At the r2SCAN+rVV10 level, SrSe (No. 194) shows an ab-plane effective electron mass of 0.41 m₀ and an electron effective mass along [001] of 0.60 m₀.